Computed values

## 4-atom Fe cluster on the bare MgO(100) surface, before reaction with the surface
PBEsol results
remark: the same calculation in r2SCAN+rVV10 missed its lab check; a larger cell may hold a lower, longer shape
energy of the heaped or upright form less the flat-lying form: -0.50 eV

## monoclinic HfO2 (P21/c), F on O's site next to La on Hf's site, charge -1, spin 1/2, on the O site with 3 Hf at a mean 2.08 Å, about C1 symmetry, nucleus: Hf with 7 O at 2.05 to 2.23 Å, 3.54 Å from the atom with the most spin
HSE06 results
remark: this charge is never the stable one
net spin on the atom (in its Voronoi cell): 0.010 electrons
net d spin on the atom (in its PAW sphere): 0.010 electrons

## zinc-blende-type AlN alloyed with Ga and Lu at cation fractions of 12.5% and 12.5%, respectively, stress-free, Al36Ga6Lu6N48 SQS supercell, one configuration
r²SCAN+rVV10 results
effective coordination number of Al: 4.0
mean bond length of Al: 1.902 Å
effective coordination number of Lu: 4.0
mean bond length of Lu: 2.138 Å
effective coordination number of Ga: 4.0
mean bond length of Ga: 1.959 Å

## (101) surface of α-cristobalite SiO2 with a single-silanol density of 4.9 nm⁻², C atom (in C2H7GaN; bonded to 3 H and C) of the adsorbed product of the step O-GaEt2* + NH3 → O-GaEt(NH2)* + C2H6 (earlier: GaEt3 binds at O-H and loses Et as C2H6), surface coverage 0.61 nm⁻²
HSE06 ΔSCF on r²SCAN+rVV10 geometries results
remark: not checked against measurements; the product may have lower forms
core-level C 1s binding-energy shift (relative to C bonded to 3 H and C in gaseous GaEt3): 0.00 eV